DFT results

| compound | space group | system | method | spin density integrated over the atom's Voronoi cell [electrons] |
|---|---|---|---|---|
| 4H-SiC | P63mc | interstitial C next to interstitial O, 4H polytype, charge -1, spin 1/2, about Cs symmetry, nucleus: Si with 4 C at 1.82 to 1.93 Å and 1 O at 1.93 Å, 1.82 Å from the atom with the most spin | DD-PBE0 on HSE06 geometries | 0.025 |